DFT results

crystal; system; method; remark; result
Al in place of Zn at the 180° domain wall on (10-10) in wurtzite ZnO; the zigzag inversion boundary IDB*, charge +1, one defect per 201 Å² of wall; r2SCAN on r2SCAN+rVV10 geometries; "not checked against measurements; uncorrected for its images' field, which can attract the wall"; "defect binding energy at the domain wall, where positive values favour binding 0.120 eV; magnitude of ΔE between the domains on either side of the wall 0.002 eV"
Hf-site Zr at the (011) head-to-tail 90° domain boundary in ferroelectric Pca21 HfO2; b–c exchange twin via (a,c,b), q = 0, defect at x = 0.5, y = 0.5, z = 0 in the non-polar parent cell, areal defect density on the wall 1/(74 Å²); r2SCAN on r2SCAN+rVV10 geometries; not checked against measurements; "defect binding energy at the domain wall, where positive values favour binding 0.050 eV; magnitude of ΔE between the domains on either side of the wall 0.000 eV"
(Mg_Al + Hf_Al) pair at the 180° (11-20) DW in wz-AlN; armchair polarity inversion boundary, defect pair with q = 0 at (0.333, 0.667, 0) and (-0.333, 0.333, -0.5) in nonpolar parent coordinates, areal pair density 1/(107 Å²); r2SCAN on r2SCAN+rVV10 geometries; not checked against measurements; "defect binding energy at the domain wall, where positive values favour binding 0.013 eV; magnitude of ΔE between the domains on either side of the wall 0.064 eV"
two Sc atoms substituting for Al, paired, at the 180° domain wall on (21-30) in wurtzite AlN; IDB* inversion domain boundary, kinks every 2½ unit cells, wall step by motion of these kinks, defect charge 0, positions (0.333, 0.667, 0) and (-0.333, 0.333, -0.5) in units of the nonpolar parent's lattice vectors, 1 defect per 82 Å² of wall; r2SCAN on r2SCAN+rVV10 geometries; not checked against measurements; "defect binding energy at the domain wall, where positive values favour binding 0.118 eV; magnitude of ΔE between the domains on either side of the wall 0.000 eV"
vacancy of O at the head-to-tail 90° domain wall on (011) in polar orthorhombic (Pca21) HfO2; a twin that exchanges b and c, by the operation (a,c,b), charge 0, defect at (0.25, 0.75, 0.75) of the non-polar parent's cell, 3-fold O site, one defect per 74 Å² of wall; PBEsol on r2SCAN+rVV10 geometries; "not checked against measurements; the wall slides freely from some places"; defect binding energy at the domain wall, where positive values favour binding 0.250 eV
Zr_Hf at the 180° domain wall on (100) in polar orthorhombic Hf0.5Zr0.5O2 (space group Pca2_1); with the tetragonal pattern reversed and the polar layers in register, cations ordered in planes that alternate along c, charge 0, defect at (0, 0, 0) of the non-polar parent's cell, one defect per 51 Å² of wall; LDA on r2SCAN+rVV10 geometries; not checked against measurements; "defect binding energy at the domain wall, where positive values favour binding 0.027 eV; magnitude of ΔE between the domains on either side of the wall 0.000 eV"
Si in place of Hf at the 180° domain wall on (100) in polar orthorhombic (Pca21) Hf0.5Zr0.5O2; with the tetragonal pattern kept and the polar layers in register, cations ordered in planes that alternate along c, charge 0, defect at (0, 0, 0) of the non-polar parent's cell, one defect per 51 Å² of wall; HSE06 on r2SCAN+rVV10 geometries; "not checked against measurements; the defect partly reverses its neighbours; the wall slides freely from some places; the fixed cell favours places midway through a step; the wall is held partway through a step, so it depends on the defects' spacing"; defect binding energy at the domain wall, where positive values favour binding 0.259 eV
W_Hf at the 180° domain wall on (010) in polar orthorhombic HfO2 (space group Pca2_1); Pbca-like wall, tetragonal mode reversed, polar layers in registry, charge state +2, defect at (0, 0, 0) in the nonpolar parent cell, one defect per 106 Å² of wall; r2SCAN on r2SCAN+rVV10 geometries; "not checked against measurements; uncorrected for its images' field, which can attract the wall"; "defect binding energy at the domain wall, where positive values favour binding -0.008 eV; magnitude of ΔE between the domains on either side of the wall 0.001 eV"
Y_Hf at the 180° domain wall on (010) in polar orthorhombic Hf0.5Zr0.5O2 (space group Pca2_1); with the tetragonal pattern kept and the polar layers in register, cations ordered in planes that alternate along c, at -2% biaxial strain across the polar axis, charge -1, defect at (0, 0, 0) of the non-polar parent's cell, one defect per 53 Å² of wall; HSE06 on r2SCAN+rVV10 geometries; "not checked against measurements; the periodic cell distorts the wall's potential step; a lower state, in which the wall leaves or distant rows reverse, isn't counted; uncorrected for its images' field, which can attract the wall"; defect binding energy at the domain wall, where positive values favour binding 0.332 eV
Mn in place of Ti at the 180° domain wall on (100) in tetragonal BaTiO3; with a and b clamped to SrTiO3, charge 0, defect at (0.5, 0.5, 0.5) of the non-polar parent's cell, one defect per 65 Å² of wall; r2SCAN on r2SCAN+rVV10 geometries; not checked against measurements; "defect binding energy at the domain wall, where positive values favour binding 0.010 eV; magnitude of ΔE between the domains on either side of the wall 0.000 eV"
Ce_Hf at the 180° domain wall on (100) in polar orthorhombic Hf0.5Zr0.5O2 (space group Pca2_1); with the tetragonal pattern reversed and the polar layers in register, cations ordered in planes that alternate along c, charge 0, defect at (0, 0, 0) of the non-polar parent's cell, one defect per 51 Å² of wall; r2SCAN on r2SCAN+rVV10 geometries; "not checked against measurements; the wall slides freely from some places"; defect binding energy at the domain wall, where positive values favour binding 0.255 eV
wurtzite AlN with O replacing N at the 180° domain wall on (11-20); armchair inversion domain boundary, charge state +1, one defect per 107 Å² of wall area; r2SCAN on r2SCAN+rVV10 geometries; "not checked against measurements; uncorrected for its images' field, which can attract the wall"; "defect binding energy at the domain wall, where positive values favour binding 0.108 eV; magnitude of ΔE between the domains on either side of the wall 0.000 eV"
N-for-O substitution at the (100) 180° domain wall of tetragonal PbTiO3; a and b constrained to SrTiO3 substrate values, total defect charge q = -1, defect at x, y, z = (0.5, 0, 0.5) in the non-polar parent phase cell, one per 65 Å² of wall area; LDA on r2SCAN+rVV10 geometries; "not checked against measurements; uncorrected for its images' field, which can attract the wall"; "defect binding energy at the domain wall, where positive values favour binding 0.046 eV; magnitude of ΔE between the domains on either side of the wall 0.002 eV"
wurtzite AlN with Sr replacing Al at the 180° domain wall on (11-20); armchair inversion domain boundary, charge state -1, one defect per 107 Å² of wall area; LDA on r2SCAN+rVV10 geometries; "not checked against measurements; a deeper place may be missing; uncorrected for its images' field, which can attract the wall"; defect binding energy at the domain wall, where positive values favour binding 0.052 eV
Hf-site La at the (011) head-to-tail 90° domain boundary in ferroelectric Pca21 HfO2; b–c exchange twin via (a,c,b), q = -1, defect at x = 0, y = 0, z = 0 in the non-polar parent cell, areal defect density on the wall 1/(74 Å²); HSE06 on r2SCAN+rVV10 geometries; "not checked against measurements; the periodic cell distorts the wall's potential step; the wall slides freely from some places; the wall is held partway through a step, so it depends on the defects' spacing; uncorrected for its images' field, which can attract the wall"; defect binding energy at the domain wall, where positive values favour binding 0.153 eV
Mg_Ti–V_O pair at a (100)-oriented 180° domain wall of tetragonal PbTiO3; with a and b clamped to SrTiO3, charge 0, defect at (0.5, 0.5, 0.5) and (0.5, 0.5, 0) of the non-polar parent's cell, one defect per 65 Å² of wall; r2SCAN on r2SCAN+rVV10 geometries; "not checked against measurements; the defect partly reverses its neighbours"; "defect binding energy at the domain wall, where positive values favour binding 0.068 eV; magnitude of ΔE between the domains on either side of the wall 0.240 eV"
Al in place of Hf at the 180° domain wall on (010) in polar orthorhombic (Pca21) HfO2; with the tetragonal pattern reversed and the polar layers in register, which is locally Pbca, charge -1, defect at (0, 0, 0) of the non-polar parent's cell, one defect per 53 Å² of wall; LDA on r2SCAN+rVV10 geometries; "not checked against measurements; uncorrected for its images' field, which can attract the wall"; "defect binding energy at the domain wall, where positive values favour binding 0.010 eV; magnitude of ΔE between the domains on either side of the wall 0.000 eV"
wurtzite AlN with Cd replacing Al at the 180° domain wall on (10-10); IDB* zigzag wall, q = -1, 93 Å² of wall per defect; r2SCAN on r2SCAN+rVV10 geometries; "not checked against measurements; uncorrected for its images' field, which can attract the wall"; "defect binding energy at the domain wall, where positive values favour binding 0.050 eV; magnitude of ΔE between the domains on either side of the wall 0.000 eV"
Ta_Hf at the 180° domain wall on (010) in polar orthorhombic Hf0.5Zr0.5O2 (space group Pca2_1); tetragonal pattern preserved, polar layers aligned, layered cation ordering alternating along c, charge state +1, defect at (0, 0, 0) in the nonpolar parent cell, one defect per 53 Å² of wall area; r2SCAN+rVV10; "not checked against measurements; uncorrected for its images' field, which can attract the wall"; "defect binding energy at the domain wall, where positive values favour binding 0.205 eV; magnitude of ΔE between the domains on either side of the wall 0.000 eV"
Ti-site Sc dopant at a head-to-tail 90° domain wall on the (101) plane of tetragonal PbTiO3; q = -1, defect site (0.5, 0.5, 0.5) in the nonpolar parent cell, 89 Å² of wall per defect; r2SCAN on r2SCAN+rVV10 geometries; "not checked against measurements; the periodic cell distorts the wall's potential step; uncorrected for its images' field, which can attract the wall"; "defect binding energy at the domain wall, where positive values favour binding 0.136 eV; magnitude of ΔE between the domains on either side of the wall 0.000 eV"
Gd_Hf + V_O complex at the (010)-plane 180° domain wall in Pca2₁ orthorhombic HfO2; Pbca-like DW, reversed tetragonal mode, in-register polar layers, q = +1, pair at nonpolar parent positions (0, 0, 0) and (0.25, -0.25, 0.25), O site (CN = 3), A_DW = 53 Å² per pair; PBEsol on r2SCAN+rVV10 geometries; "not checked against measurements; uncorrected for its images' field, which can attract the wall"; "defect binding energy at the domain wall, where positive values favour binding 0.041 eV; magnitude of ΔE between the domains on either side of the wall 0.000 eV"
Sn substituting for Nb at a (11-20)-oriented 180° domain wall in R3c LiNbO3; Y wall, defect charge -1, fractional position (0, 0, 0) in the non-polar parent's rhombohedral cell, areal density one defect per 82 Å²; LDA on r2SCAN+rVV10 geometries; "not checked against measurements; uncorrected for its images' field, which can attract the wall"; "defect binding energy at the domain wall, where positive values favour binding 0.098 eV; magnitude of ΔE between the domains on either side of the wall 0.003 eV"
Ta_Hf at the 180° domain wall on (100) in polar orthorhombic HfO2 (space group Pca2_1); wall without tetragonal-mode reversal or polar-layer shift, one q = +1 defect per 51 Å² of wall, located at (0, 0, 0) in the non-polar parent cell; r2SCAN+rVV10; "not checked against measurements; the fixed cell favours places midway through a step; uncorrected for its images' field, which can attract the wall"; defect binding energy at the domain wall, where positive values favour binding 0.061 eV
a vacancy of O at the 180° domain wall on (100) in tetragonal BaTiO3; with a and b clamped to SrTiO3, charge +2, defect at (0, 0.5, 0.5) of the non-polar parent's cell, one defect per 65 Å² of wall; HSE06 on r2SCAN+rVV10 geometries; "not checked against measurements; uncorrected for its images' field, which can attract the wall"; "defect binding energy at the domain wall, where positive values favour binding 0.046 eV; magnitude of ΔE between the domains on either side of the wall 0.000 eV"